Computed values

* a free-standing (101) film of 8 cation layers cut from polar orthorhombic (Pca21) Hf0.5Zr0.5O2, polar axis c, Hf and Zr in alternate planes, with 1 × (Cl⁻ added on the positive face and H⁺ added on the negative face) per 37 Å² cell: LDA on r2SCAN+rVV10 geometries (remark: not checked against measurements; sensitive to the arrangement of H) E$_{vac}$(P+ face) − E$_{vac}$(P− face) 1.21 eV
* free-standing (111) slab of polar orthorhombic (Pca21) HfO$_{2}$ with 5 cation layers, polar axis c, with 1 × (Cl⁻ added on the positive face and H⁺ added on the negative face) per 45 Å² cell: LDA on r2SCAN+rVV10 geometries (remark: not checked against measurements; sensitive to the arrangement of H) E$_{vac}$(P+ face) − E$_{vac}$(P− face) 1.31 eV
* free-standing (101) slab of polar orthorhombic (Pca21) ZrO$_{2}$ with 8 cation layers, polar axis c, with 5 H2O taken up on each face per 37 Å² cell: PBEsol on r2SCAN+rVV10 geometries (remark: not checked against measurements; it may have no barrier to the lower form; some molecules are loosely bound and turn easily; sensitive to the arrangement of H; only metastable) E$_{vac}$(P+ face) − E$_{vac}$(P− face) -3.39 eV